Computed values

Calculations on an ordered Zr0.5Ti0.5Te2(001) slab [P2/m, no. 10] with vdW-DF3-opt2 yield a work function Φ of 5.1 eV.
With r²SCAN+rVV10, we obtain for SnGaPt [P4/nmm, no. 129] an incompressibility of 122 GPa.